Simulation summary

crystal & symmetry & case & observed & theory & calculated VBM–CBM gap [eV] \\
\hline
Pb$_{4}$Sn$_{2}$S$_{3}$Se$_{3}$ & Cm, monoclinic & (100) in-plane biaxial strain of -1.5% & - & HSE06 & 0.43 \\
Fe$_{2}$Co$_{7}$Pt$_{3}$ & Cm, monoclinic & with the lattice vectors of Fe$_{2}$Co$_{7}$Ni$_{3}$ & - & HSE12s & 0.00 \\
2H-YCuO$_{2}$ & - & (0001) in-plane biaxial strain of -1.5% & unstrained YCuO2 (phase not stated): optical gap = 3.5 eV & r2SCANh & 3.78 \\
Ir$_{5}$Pd & P4/mmm, tetragonal & with the lattice vectors of Pt$_{5}$Pd & - & r2SCAN & 0.00 \\